Simulation summary

KNa4Cl5 [P63/mmc] | r²SCAN+rVV10 | formation energy from the elements -2.16 eV/atom